Computed values

Ag3ScZrTe5 (Cm) | r2SCAN+rVV10 | density: 6.52 g cm⁻³ | cohesion energy: 3.86 eV per atom
Mg$_3$O$_2$S (Pmm2, no. 25) | r2SCAN+rVV10 | density: 2.69 g cm⁻³ | energy relative to competing phases: 89 meV atom⁻¹ | cohesion energy: 4.87 eV per atom
schafarzikite (FeSb$_2$O$_4$) | r2SCAN+U+rVV10 | density: 5.52 g cm⁻³ | energy relative to competing phases: -9 meV atom⁻¹ [experiment: density 5.53 g/cm³ (schafarzikite, single crystal)]
FeGeTe$_3$ (R-3, no. 148) | r2SCAN+rVV10 | density: 6.20 g cm⁻³ | energy relative to competing phases: 66 meV atom⁻¹ | cohesion energy: 3.32 eV per atom | density of states at the Fermi energy: 0.51 per eV per atom
radium lead telluride Ra$_5$Pb$_2$Te$_4$ (R-3m, no. 166) | optB86b-vdW | density: 6.98 g cm⁻³ | energy relative to competing phases: 6 meV atom⁻¹ | density of states at the Fermi energy: 0.06 per eV per atom
tin molybdenum oxide Sn$_2$MoO$_7$ (P-1, no. 2) | r2SCAN+rVV10 | density: 6.28 g cm⁻³ | energy relative to competing phases: 40 meV atom⁻¹ | cohesion energy: 5.26 eV per atom
zinc platinum oxide ZnPtO$_2$ (P4$_2$/m, no. 84) | DFT-r2SCAN | density: 9.82 g cm⁻³ | energy relative to competing phases: 130 meV atom⁻¹ | cohesion energy: 4.16 eV per atom
yttrium scandium silicide Y$_3$ScSi$_3$ (P2$_1$/c, no. 14) | DFT-r2SCAN | density: 4.19 g cm⁻³ | energy relative to competing phases: 13 meV atom⁻¹ | cohesion energy: 5.18 eV per atom | density of states at the Fermi energy: 0.60 per eV per atom
nickel iron sulfide NiFe$_2$S$_3$ (R-3c, no. 167) | DFT-r2SCAN | density: 4.92 g cm⁻³ | energy relative to competing phases: 97 meV atom⁻¹ | cohesion energy: 4.24 eV per atom | density of states at the Fermi energy: 0.35 per eV per atom
scandium molybdenum oxide Sc$_2$MoO$_6$ (P-31m, no. 162) | DFT-r2SCAN | density: 3.90 g cm⁻³ | energy relative to competing phases: 235 meV atom⁻¹ | cohesion energy: 6.29 eV per atom
silver zinc ruthenium oxide Ag$_2$ZnRuO$_4$ (P2$_1$/m, no. 11) | DFT-r2SCAN | density: 7.31 g cm⁻³ | energy relative to competing phases: 24 meV atom⁻¹ | cohesion energy: 4.00 eV per atom
zirconium vanadium boride Zr$_2$VB$_2$ (P4/mbm, no. 127) | DFT-r2SCAN | density: 6.15 g cm⁻³ | energy relative to competing phases: 52 meV atom⁻¹ | cohesion energy: 6.32 eV per atom | density of states at the Fermi energy: 0.28 per eV per atom
Bi (P-3c1, no. 165) | r2SCAN+rVV10 | density: 8.84 g cm⁻³ | energy relative to competing phases: 83 meV atom⁻¹ | cohesion energy: 2.44 eV per atom | density of states at the Fermi energy: 0.15 per eV per atom [experiment: Bi (R-3m): density 9747 kg/m³ (293 K), cohesive energy 2.15 eV per atom]
scandium vanadium chromium germanide Sc$_2$VCr$_2$Ge$_4$ (Pnma, no. 62) | DFT-r2SCAN | density: 6.04 g cm⁻³ | energy relative to competing phases: -8 meV atom⁻¹ | cohesion energy: 4.46 eV per atom | density of states at the Fermi energy: 0.50 per eV per atom
Zr5C4Sb (P63/mmc) | DFT-r2SCAN | density: 6.93 g cm⁻³ | energy relative to competing phases: 20 meV atom⁻¹ | cohesion energy: 7.10 eV per atom | density of states at the Fermi energy: 0.20 per eV per atom
LaTa2NbN6 (P212121) | DFT-r2SCAN | density: 8.65 g cm⁻³ | energy relative to competing phases: 6 meV atom⁻¹ | cohesion energy: 6.84 eV per atom